Calculated properties

formula  space group  system  functional  specific surface energy [J/m^2]
CuAlTeSe  Cc  (110) surface  r2SCAN meta-GGA  0.42